| crystal | space group | system | functional | remark | result |
|---|---|---|---|---|---|
| 4H-silicon carbide | - | vacancy on the C sublattice next to Ti substituting for Si (VC–TiSi), at the h site of C and the k site of Si, spin moment 0 μB in charge state 0 and 1 μB in charge state -1 | HISS | the spin is unsure; this method missed its lab check | charge-state transition level (0/-1) referenced to the VBM 2.15 eV; charge-state transition level (0/-1) under the CBM 1.53 eV |
| ordered In<sub>0.75</sub>Al<sub>0.25</sub>As | #215 | C interstitial defect (C<sub>i</sub>), ordered phase of the alloy | r2SCAN+rVV10 with HSE06 band edges | a lower state may be missing; spin-orbit coupling matters here, and is left out | charge-state transition level (+1/0) referenced to the VBM 0.63 eV; charge-state transition level (+1/0) under the CBM 0.41 eV |